| formula | symmetry | case | functional | remark | result |
|---|---|---|---|---|---|
| Li₂CaGeSe₂S₂ | Fmm2 | - | AM05 | - | harmonic mean of the directional hole effective masses 0.625 m0 |
| Heusler TiCu₂Al | - | - | vdW-DF3-opt2 | without LO-TO splitting | highest phonon wavenumber at q = 0 (without LO–TO splitting) 289 1/cm |
| zirconium cobalt nickel silicide (ZrCoNiSi₂) | I-4m2 | -1% [001] uniaxial strain | HSE06 hybrid DFT | - | magnetization M 0.33 Bohr magnetons per atom |
| copper gold bismuth selenide (CuAu₂BiSe₄) | I-42m | - | DFT (PBEsol) | - | density of states within about 0.4 eV of the Fermi energy 0.582 states/eV per atom; Hill shear modulus 9.90 GPa; VRH Young's modulus 28.31 GPa; C11 76.98 GPa; C12 64.67 GPa; C13 62.50 GPa |
| LaSi₃Ge₂ | Imm2 | - | vdW-DF-cx | doubtful: it includes the strain energy of another functional's geometry | mixing energy relative to LaGe₅ and LaSi₅ in the Immm structure 40.07 meV/atom |
| intermetallic MoPd₃Zn₂ | P4/mmm | - | r2SCAN+D3(BJ) | - | density of states within about 0.2 eV of the Fermi energy 0.455 states/eV per atom |
| indium aluminum gallium antimonide (In₃Al₂GaSb₆) | C2/m | - | PET-OMat-S (machine-learned potential) | - | formation enthalpy 0.05 eV atom⁻¹ |
| titanium molybdenum vanadium carbide (Ti₄MoV₃C₄) | R3m | - | DFT (PBEsol) | - | density of states within about 0.4 eV of the Fermi energy 0.858 states/eV per atom |